First-principles data

| formula | system | functional | remark | result |
|---|---|---|---|---|
| amorphous Si3N4 with surface densities of 4.3 NH2 and 4.3 NH per nm² | H2O adsorbed on a full inhibitor layer of hexafluoroacetylacetone (enol) (bound by Hhfac + NH2* → C5HO2F6* + NH3; 1.7 per nm²), 1.16 nm² cell, gas at 10 Pa | transition-state theory on r2SCAN+rVV10 | this method missed its lab check on layers' densities and losses; one patch of a glass that a learned potential made; the slab has a lower form | common logarithm of the fraction of sites occupied by the intact molecule at equilibrium at 250 °C, disregarding reactions -7.9 |
| amorphous SiO2 with 4.1 OH per nm², carrying the product of O-H* + Ru(C6H6)(chd) → O-Ru(C6H6)(chd·H)* | H2 adsorbed, 1.45 nm² cell, gas at 10 Pa | transition-state theory on HSE06-D3(BJ)//r2SCAN+rVV10 | not checked against measurements; one patch of a glass that a learned potential made; the precursor's own reaction is doubtful; the reference surface relaxed to a lower form; the slab has a lower form | common logarithm of the fraction of sites occupied by the intact molecule at equilibrium at 250 °C, disregarding reactions -8.1 |
| clean W(110) | HfCl4 adsorbed on a full inhibitor layer of p-toluidine (bound by toluidine → C7H8N* + ½ H2; 2.0 per nm²), less one molecule per cell,, 1.48 nm² cell, gas at 10 Pa | transition-state theory on optB88-vdW//r2SCAN+rVV10 | not checked against measurements; with estimated vibrations | common logarithm of the fraction of sites occupied by the intact molecule at equilibrium at 250 °C, disregarding reactions 0.0 |
| non-crystalline HfO2 with 6.7 surface OH groups per square nanometer | tetrakis(tert-butoxo)hafnium adsorbed on a full inhibitor layer of acetylacetone (enol) (bound by Hacac + OH* → C5H7O2* + H2O; 3.3 per nm²), less one molecule per cell,, 1.19 nm² cell, gas at 10 Pa | transition-state theory on r2SCAN+rVV10 | not checked against measurements; crowded by its periodic images; one patch of a glass that a learned potential made; with estimated vibrations | common logarithm of the fraction of sites occupied by the intact molecule at equilibrium at 250 °C, disregarding reactions -9.0 |
| bare Ru(0001) | methoxo(methyl)bis(methylcyclopentadienyl)hafnium adsorbed on a full inhibitor layer of pyridine (bound by pyridine → pyridine*; 2.5 per nm²), 1.57 nm² cell, gas at 10 Pa | transition-state theory on rev-vdW-DF2//r2SCAN+rVV10 | not checked against measurements; with estimated vibrations | common logarithm of the fraction of sites occupied by the intact molecule at equilibrium at 250 °C, disregarding reactions -8.5 |
| bare TiN(100) | bis(ethylbenzene)molybdenum adsorbed on a full inhibitor layer of ethanol (bound by EtOH → C2H5O* + ½ H2; 6.7 per nm²), less one molecule per cell,, 1.78 nm² cell, gas at 10 Pa | transition-state theory on r2SCAN+rVV10 | not checked against measurements; with estimated vibrations | common logarithm of the fraction of sites occupied by the intact molecule at equilibrium at 250 °C, disregarding reactions -6.8 |
| clean Mo(110) | Mo(CO)6 adsorbed on a full inhibitor layer of HCOOH (bound by HCOOH → CHO2* + ½ H2; 7.2 per nm²), 1.54 nm² cell, gas at 10 Pa | transition-state theory on optB88-vdW//r2SCAN+rVV10 | not checked against measurements; with estimated vibrations | common logarithm of the fraction of sites occupied by the intact molecule at equilibrium at 250 °C, disregarding reactions -8.7 |
| clean Cu(111) | tetraisopropoxohafnium adsorbed, 1.48 nm² cell, gas at 10 Pa | transition-state theory on optB88-vdW//r2SCAN+rVV10 | not checked against measurements | common logarithm of the fraction of sites occupied by the intact molecule at equilibrium at 250 °C, disregarding reactions -0.2 |
| OH-terminated a-MoO3 (4.1 OH/nm²) as a model for molybdenum native oxide | methoxo(methyl)bis(methylcyclopentadienyl)hafnium adsorbed, 1.46 nm² cell, gas at 10 Pa | transition-state theory on rev-vdW-DF2//r2SCAN+rVV10 | not checked against measurements; a lower, reacted state exists; an electron probably moves on adsorption; one patch of a glass that a learned potential made | common logarithm of the fraction of sites occupied by the intact molecule at equilibrium at 250 °C, disregarding reactions -6.9 |
| native cobalt oxide, modelled as wurtzite CoO(0001) with 5.7 bridging OH/nm² | bis(ethylcyclopentadienyl)ruthenium adsorbed on a full inhibitor layer of butanethiol (bound by BuSH + OH* → C4H9S* + H2O; 5.7 per nm²), less one molecule per cell,, 1.40 nm² cell, gas at 10 Pa | transition-state theory on r2SCAN+rVV10 | not checked against measurements; with estimated vibrations | common logarithm of the fraction of sites occupied by the intact molecule at equilibrium at 250 °C, disregarding reactions -9.4 |
| non-crystalline Al2O3 with 7.2 surface OH groups per square nanometer | MoCl5 adsorbed on a full inhibitor layer of ethanol (bound by EtOH + OH* → C2H5O* + H2O; 5.4 per nm²), 1.11 nm² cell, gas at 10 Pa | transition-state theory on rev-vdW-DF2//r2SCAN+rVV10 | not checked against measurements; one patch of a glass that a learned potential made; the slab has a lower form; with estimated vibrations | common logarithm of the fraction of sites occupied by the intact molecule at equilibrium at 400 °C, disregarding reactions -10.1 |
| clean C54-TiSi2(001) | MoO2Cl2 adsorbed on a full inhibitor layer of (dimethylamino)trimethylsilane (bound by SiMe3(NMe2) → SiC3H9* + C2H6N*; 1.3 per nm²), less one molecule per cell,, 1.57 nm² cell, gas at 10 Pa | transition-state theory on r2SCAN+rVV10 | not checked against measurements; the slab has a lower form; with estimated vibrations | common logarithm of the fraction of sites occupied by the intact molecule at equilibrium at 400 °C, disregarding reactions 0.0 |